At the scalar-relativistic r²SCAN level, a two-atom system of uncharged Cl and K in free space (lowest-energy electronic solution found, classical scattering integral over the repulsive part of the pair potential, energy as E_CM) (remark: not checked against measurements) shows a momentum-transfer cross section (at 100 eV) of 3.53 Å², a momentum-transfer cross section (at 300 eV) of 2.01 Å², a momentum-transfer cross section (at 1000 eV) of 0.883 Å² and a momentum-transfer cross section (at 3000 eV) of 0.381 Å². According to HSE06 ΔSCF, an O atom (bonded to 1 Si at 1.61 Å and 2 Hf at 2.26 to 2.29 Å; 4.7 Å from the defect's centre; 0.2 Å into the monoclinic HfO2 from the interface) at an O vacancy with 2 La in place of 2 Hf beside it (charge 0; 0.9 Å into the monoclinic HfO2 from the interface) in a stack of (001)-oriented monoclinic HfO2 on amorphous SiO2 (remark: atoms' shifts narrowly missed their lab check; one small model of the interface; includes a wider rearrangement of the stack) has a core-level O 1s binding-energy shift (relative to the mean line inside the monoclinic HfO2 without the defect) of 0.62 eV. At the r²SCAN ΔSCF on r²SCAN+rVV10 geometries level, a surface Mo atom (bonded to 10 Mo, and to N and C of the adsorbate; 0.1 Å above the adsorbate-free surface's top heavy atom) beside the adsorbed product of the step NMe2* → MeN=CH2* + H* (earlier: NMe2 is adsorbed alone) on Mo(110) (clean surface) (surface coverage 0.89 nm⁻²) (remark: its lab check passed, but had no case like this; the product may have lower forms) shows a core-level Mo 3d5/2 binding energy (from the Fermi level, calibrated to one measured line) of 227.91 eV, a core-level Mo 3d5/2 binding-energy shift (relative to the substrate's own line) of 0.02 eV, an initial-state part of the Mo 3d5/2 shift (relative to the substrate's own line) of 0.12 eV and a final-state (screening) part of the Mo 3d5/2 shift (relative to the substrate's own line) of -0.10 eV. At the a collision-limit estimate on ωB97M(2)//PBE0-D3(BJ) level, the gas-phase reaction Mg(NHMe)2 → Mg(NHMe) + NHMe (remark: not checked against measurements) shows a log10 of an upper bound on the high-pressure rate constant in s⁻¹ (200 °C) of -14.7, a log10 of an upper bound on the high-pressure rate constant in s⁻¹ (300 °C) of -8.8 and a log10 of an upper bound on the high-pressure rate constant in s⁻¹ (400 °C) of -4.7. According to r2SCAN, an O atom (neighbours Ga at 1.84 Å (which has 3 O), Ga at 1.87 Å (4 O), Zn at 2.09 Å (5 O); 2.57 Å from the defect) at an O vacancy (charge +1; the missing O was bonded to 2 Ga and 2 Zn; nearest metals Zn at 1.9 Å, Ga at 2.0 Å, Ga at 2.5 Å, Zn at 2.6 Å and Zn at 3.1 Å) in amorphous Ga-Zn oxide (Ga:Zn = 1:1) (remark: a learned potential made the glass; this form is never the stable one in HSE06) has a net s spin on the atom (in its PAW sphere) of 0.006 electrons and a net p spin on the atom (in its PAW sphere) of 0.039 electrons. At the r²SCAN-D4/SMD//B3LYP-D4 with no outer waters and a literature proton hydration energy level, the deprotonation of [NbO(O2)(OH)(H2O)3] to [NbO(O2)(OH)2(H2O)2]⁻ and H⁺ in aqueous solution (ligand, in any protonation state: peroxide) (remark: the same calculation in ωB97M-V/SMD missed its lab check; the method's mean absolute error on like measurements is 4.0 log units) shows a pKa at 25 °C of 4.7. According to scalar-relativistic ωB97M-V, an isolated pair of neutral Hf and W atoms (lowest electronic state found, spin-unrestricted) (remark: unlike r2SCAN's) has a net number of unpaired spins (0.45 Å apart) of 4. According to HSE06, As incorporated on the N sublattice in beta-Si3N4 (P6_3/m) (charge -3, spin 1/2, on the N site with 3 Si at a mean 1.74 Å, about C1 symmetry, nucleus: Si with 4 N at 1.71 to 1.75 Å, 5.29 Å from the atom with the most spin) (remark: this charge is never the stable one; the isotropic part lacks core polarization) has an isotropic ²⁹Si hyperfine coupling a of -15.0 MHz and an axial ²⁹Si hyperfine coupling b (A∥ = a + 2b) of -0.62 MHz.